First-principles data

According to HSE06 ΔSCF on r²SCAN geometries, sulfur replacing oxygen adjacent to fluorine in an interstitial position in alpha-quartz SiO₂ (charge +1, atom: S with 1 F at 1.63 Å and 2 Si at 2.22 to 2.23 Å, part of the defect) (remark: such values missed their lab check, which had only other elements) has a S 2p binding energy minus that of sulfur substituting for oxygen in charge state 0 of 4.92 eV.
According to HSE06 ΔSCF on r²SCAN geometries, selenium replacing sulfur in 2H-WS₂ (2H polytype, at the measured lattice, charge 0, atom: S with 3 W at 2.40 Å, 3.4 Å from the defect) (remark: such values missed their lab check, which had only other elements) has a S 2p core-level shift relative to the perfect crystal of 0.03 eV.
At the r²SCAN ΔSCF level, phosphorus replacing sulfur adjacent to hydrogen in an interstitial position in 2H-MoS₂ in P6₃/mmc (2H polytype, at the measured lattice, charge 0, atom: S with 3 Mo at 2.40 Å, 4.4 Å from the defect) (remark: such values missed their lab check, which had only other elements) shows a S 2p core-level shift relative to the perfect crystal of -0.08 eV, an initial-state S 2p binding-energy shift with respect to the pristine crystal of -0.07 eV and a final-state contribution to the S 2p core-level shift relative to the perfect crystal of -0.01 eV.
According to r²SCAN ΔSCF, a substitutional arsenic dopant adjacent to a substitutional sulfur dopant in diamond cubic Si in Fd3̄m (charge +1, atom: S with 3 Si at 2.27 to 2.28 Å, part of the defect) (remark: such values missed their lab check, which had only other elements; one k-point can split like atoms by about 0.3 eV; less sure, as charge may have moved towards the hole) has a S 2p binding energy minus that of sulfur substituting for silicon in charge state 0 of 0.21 eV and a final-state relaxation contribution to the S 2p BE shift (reference: S on the Si sublattice at charge 0) of 0.39 eV.